First-principles data

| crystal | space group | system | theory | result |
|---|---|---|---|---|
| SrFeAs2O8 | No. 12 | (100) face, outermost layer O, subsurface O and As | r2SCAN+U | outward relaxation of surface O atoms relative to the slab center 0.62 Å |
| Au2SrSi2 | No. 139 | (001) face, outermost layer half a layer of Sr, subsurface Si | DFT (r2SCAN) | outward relaxation of surface Sr atoms relative to the slab center -0.25 Å |
| Pd2Y3La2 | No. 12 | (20-1) face, outermost layer La, subsurface Y | DFT (r2SCAN) | outward relaxation of surface La atoms relative to the slab center -0.31 Å |
| ZnMg2SeS2 | No. 36 | (110) face, outermost layer MgZnSeS, subsurface Mg2S2 | DFT (r2SCAN) | outward relaxation of surface Zn atoms relative to the slab center -0.43 Å; outward relaxation of surface S atoms relative to the slab center 0.06 Å; outward relaxation of surface Mg atoms relative to the slab center -0.37 Å; outward relaxation of surface Se atoms relative to the slab center 0.15 Å |
| K2Fe(SO4)F3 | Pbcn | (010) surface, ending in 2 O over S, 2 O, 2 K, F and 2 F | r2SCAN+U | outward relaxation of surface O atoms relative to the slab center -0.04 Å |
| B2 CdHo | - | (111) face, outermost layer half a layer of Cd, subsurface Ho | DFT (r2SCAN) | outward relaxation of surface Cd atoms relative to the slab center -0.28 Å |
| perovskite SrHfS3 | Pnma | (100) surface, ending in 2 S over Sr | DFT (r2SCAN) | outward relaxation of surface S atoms relative to the slab center -0.15 Å |
| PtB | No. 139 | (101) face, outermost layer Pt, subsurface B | DFT (r2SCAN) | outward relaxation of surface Pt atoms relative to the slab center -0.22 Å |